Computed values

Within r2SCAN+D3(BJ)-ATM+SOC, ZnTeO4 (No. 13) (+1.2% (010) biaxial strain) is found to have a theoretical band gap of 1.45 eV.